Within LDA, the (101) surface plane of tetragonal NiCoSi$_4$ (P4/mmm, #123) (slab thickness = 12.3 Å) is found to have a density of states within about 0.2 eV of the Fermi energy of 0.257 states/eV per atom.
Within PBEsol, the (11-20) surface plane of rhombohedral TaZrC$_2$ (R-3m, #166) (slab thickness = 9.6 Å) is found to have a density of states within about 0.2 eV of the Fermi energy of 0.380 states/eV per atom.